With ωB97M-V/SMD//B3LYP-D4, we obtain for the second transition state in the aqueous cleavage of the Si-N bond of Si(NH2)3-NH2 (a cluster model of silicon nitride) by H3PO4 (6 further explicit waters, etchant at 1 mol/L, associative path; at this point: Si-N breaks) a Wiberg bond index of the Si–N bond to the leaving group of 0.07, an IAO net charge q(Si) of the central atom of 1.82 e and an IAO charge q(N) of the leaving atom of -0.87 e.